{"formula": "Gd4Zr3O12", "sg": "P-1", "xc": "HSE06", "computed minimum direct band gap [eV]": 5.78}
{"formula": "Ba2SrUO6", "sg": "Fm-3m", "xc": "r2SCAN", "highest-frequency O NQR line [MHz]": 0.238}
{"formula": "TlPm(SeO4)2", "sg": "C2/m", "xc": "r2SCAN", "ΔE(VB1–VB2) [eV]": 0.33}
{"formula": "BaNiScSe3", "sg": "P-1", "xc": "HSE06", "computed minimum direct band gap [eV]": 1.21}